compound, case, theory, remark, result
O vacancy with added H near the amorphous SiO2/amorphous InGaZnO4 interface, 0.3 Å into the a-SiO2 from interface 1, HISS, one site in one model; the passivant doesn't stay bonded at the defect; its depth differs with its charge; the same calculation in HSE06 missed its lab check, "E_t − E_v (+3/+1), a-InGaZnO4 2.60 eV"
O vacancy with added S near the amorphous Al2O3/amorphous InGaZnO4 interface, 2.0 Å into the a-Al2O3 from interface 1, TASK, one site in one model; the same calculation in HSE06 missed its lab check, "E_t − E_v (+2/0), a-InGaZnO4 1.14 eV"
V_O near the a-HfO2/a-InGaZnO4 interface, "a-InGaZnO4 side, 1.4 Å from interface 1, local coordination 1 Ga + 2 Zn", r²SCAN, one site in one model; one charge is only metastable; includes a wider rearrangement of the stack; the carrier is trapped on other atoms nearby; not converged with the cell's size; a lower structure may be missing; the same calculation in HSE06 missed its lab check, "E_t − E_v (+2/+1), a-InGaZnO4 4.11 eV"